{"formula": "the aqueous cleavage of the Si-Si bond of Si(OH)2F-SiH3 (a cluster model of silicon) by HF2⁻", "case": "3 further explicit waters, etchant at 1 mol/L, associative path", "xc": "ωB97M-V/SMD//B3LYP-D4", "remark": "this method missed its lab check", "reactant complex (RC) electronic energy relative to infinitely separated reactants [kJ/mol]": -55.7, "Eel(TS1, Si-F formation) − Eel(separated reactants) [kJ/mol]": -43.7, "electronic energy of INT1 (adduct) relative to the isolated reactants [kJ/mol]": -61.6, "electronic energy of the second transition state (Si–Si bond breaking) with respect to the isolated reactants [kJ/mol]": 3.4, "electronic energy of the second intermediate (bond cleaved, new group on the central atom) relative to the separated reactants [kJ/mol]": -20.4, "electronic energy of the hydrogen-transfer transition state (TS3) referenced to the infinitely separated reactants [kJ/mol]": -10.0}
{"formula": "surface step Al(C2H5)2* + ScI3* → Al(C2H5)2I* + ScI2* on the Al/Sc-terminated (111) face of Al3Sc", "xc": "harmonic transition-state theory on optB88-vdW//rev-vdW-DF2", "remark": "the same calculation in rev-vdW-DF2 missed its lab check on barriers; a lower path, on which other bonds change too, may exist", "log10 of the forward rate constant in site⁻¹ s⁻¹ at 200 °C and unit coverages": -0.6, "log10 of the forward rate constant in site⁻¹ s⁻¹ at 300 °C and unit coverages": 1.6, "log10 of the forward rate constant in site⁻¹ s⁻¹ at 400 °C and unit coverages": 3.2}
{"formula": "H-covered Si(110)", "case": "reaction GeH3SiH3(g) + H* → SiH3* + GeH4(g) (exchange with a surface group; the molecule's Si atom gives one of its own H atoms to the leaving group, and takes the surface's) at a surface Si atom, 1.25 nm² cell", "xc": "transition-state theory on HSE06-D3(BJ)//r2SCAN+rVV10 with a CCSD(T) cluster correction", "remark": "not checked against measurements", "common logarithm of the rate coefficient in s⁻¹ for reaction from the adsorbed state at T = 800 °C": 2.7}
{"formula": "layered hexagonal (held flat) GaN with Y on 16.7% of the cation sites", "case": "clamped to the wurtzite phase's (0001) plane at -2% biaxial strain, one quasi-random Ga40Y8N48 cell", "xc": "HSE06 on r2SCAN+rVV10 geometries", "remark": "this method missed its lab check", "calculated electronic band gap (counting any defect levels) [eV]": 2.8}